First-principles data

PBEsol on HSE06 geometries predicts that a Si dangling bond (backed by two Si and one O) (charge +1; 1.0 Å into the Si from the interface; nearest its centre are Si at 0.0 Å, O at 1.6 Å and Si at 2.3 Å) in a stack of Si(001) with an overlayer of SiO2 (model 3) (remark: atoms' shifts narrowly missed their lab check; one small model of the interface) has a defect-induced initial-state Si 2p core-level shift for one atom 0.0 Å from the defect center of 1.75 eV, a defect-induced initial-state O 1s core-level shift for one atom 1.6 Å from the defect center of 1.21 eV, a defect-induced Si 2p core-level binding energy shift (initial-state approximation, single atom at 2.3 Å from the defect centre, lower-valued of 2 groups there) of 0.62 eV, an initial-state contribution to the defect-induced Si 2p binding-energy shift ΔEB of an individual atom 2.3 Å from the defect center (algebraically higher of 2 distinct shifts at that distance) of 0.78 eV, a defect-induced initial-state Si 2p core-level shift for one atom 3.2 Å from the defect center of 0.62 eV and a defect-induced initial-state O 1s core-level shift for one atom 3.2 Å from the defect center of 0.55 eV.